Calculated properties

crystal	system	functional	remark	defect formation energy at the electrode Fermi level, referenced to N$_{2}$ molecules [eV]
nitrogen vacancy in an O-rich TiN(001)/a-HfO$_{2}$/TiN(001) stack (5.2 additional O per nm²)	electrode termination layer at interface 1, bonded to 1 Hf and 5 Ti atoms, sheet density 8.6×10¹³/cm²	DFT-r2SCAN	one site in one model; the defect moves or rebonds away from this site; not checked against measurements	1.36